Computed values

Task: estimate the DFT-PBEsol result for the Ni-Pt-Al compound Ni7PtAl4 (Pm).
Answer: ΔE_f -0.6 eV per atom

Task: estimate the DFT-HSE06 result for a Cu_Mg center in calcium magnesium titanium oxide CaMgTi2O6 (R3) (1 out of 4).
Answer: theoretical HOMO-LUMO gap 2.907 eV, total magnetic moment per cell 1 Bohr magnetons and largest local magnetic moment (spin contribution) 0.799 Bohr magnetons

Task: estimate the MS0 result for the Rb2TeSe2(110) surface (Cmc21) (6.3 Å thick layer) (remark: doubtful: it includes the strain energy of another functional's geometry).
Answer: surface energy 0.2 J/m²

Task: estimate the DFT-PBEsol result for the (100) facet of Ru-Pt-Ni compound Ru3PtNi2 (Pmma) (5.6 Å thick layer).
Answer: WF 5.0 eV

Q: What does GW (G0W0 from r2SCAN) give for an As_S center in GaSF (Pnnm) (1 out of 8)?
A: The theoretical widest gap in the density of states around E_F is 2.524 eV and the theoretical HOMO-LUMO gap is 2.524 eV.

Q: What does SevenNet-0 (machine-learned potential) give for a neutral Se_Mo center (site 1 of 3) in WMo3S4Se4 (Pmm2) (supercell size: 24 atoms, reference: pure elements) (remark: doubtful: it includes the strain energy of another functional's geometry)?
A: The formation energy E_f is 4.9 eV.

Q: What does DFT-r2SCAN give for an atomically thin sheet of scandium telluride ScTe3?
A: The electronic density of states near the Fermi level (within about 0.4 eV) is 0.247 states/eV per atom.

Q: What does DFT-r2SCAN give for a Zn_Tl center (next to 2 At and 4 Br) in Tl4Br3At (Cmmm) (1 out of 16)?
A: The cell length a is 9.507 Å, the b lattice parameter is 13.59 Å, the cell parameter along the c axis is 4.796 Å, the average bond length at the dopant site (6 nearest neighbors) is 3.173 Å and the volume change per atom is -1.968 %.

Q: What does DFT-r2SCAN give for an As_Te center in HfVS2Te2 (P2/m) (1 out of 8) (remark: doubtful: it includes the strain energy of another functional's geometry)?
A: The ΔE_sub is 1.0 eV.

Q: What does DFT-HSE06 give for Al2Si2S3O3 (P1)?
A: The theoretical band-gap energy is 3.5 eV.

Q: What does DFT-r2SCAN give for RuSbP (Pmn21) (remark: doubtful: it includes the strain energy of another functional's geometry)?
A: The ΔE_f is -0.4 eV per atom.

Task: estimate the DFT-HSE06 result for the (11-20) facet of rubidium lithium aluminum fluoride Rb2LiAlF6 (P-3m1) (5.9 Å thick layer).
Answer: E_vac − E_VBM 8.7 eV